Calculated properties

trigonal indium carbide InC (No. 147) | r2SCAN+rVV10 | volume: 17.6 Å³ per atom
monoclinic VB2O4 (No. 9) | r2SCAN+U | volume: 9.5 Å³ per atom
tetragonal Hf-In-Ga compound Hf3In2Ga (No. 107) | DFT-r2SCAN | volume: 20.8 Å³ per atom
LiFeAsO4 (Pc) | r2SCAN+U | volume: 13.4 Å³ per atom
HfCrSn2 (Pmmm) | DFT-r2SCAN | volume: 20.9 Å³ per atom
rhombohedral cerium europium erbium nitride Ce3EuErN5 (No. 160) | DFT-r2SCAN | volume: 15.9 Å³ per atom
trigonal Sn2Ge2Sb5 (No. 164) | r2SCAN+rVV10 | volume: 28.4 Å³ per atom
monoclinic InMoO4(O2) (No. 15) | r2SCAN+rVV10 | volume: 16.7 Å³ per atom
Th2NiC2 (I4/mmm) | DFT-r2SCAN | volume: 17.5 Å³ per atom
orthorhombic yttrium magnesium oxide Y2MgO4 (No. 62) | DFT-r2SCAN | volume: 14.1 Å³ per atom
rhombohedral Mg3SbP (No. 148) | r2SCAN+rVV10 | volume: 23.9 Å³ per atom
hexagonal Laves phase ZrAl2 | DFT-PBEsol | volume: 17.3 Å³ per atom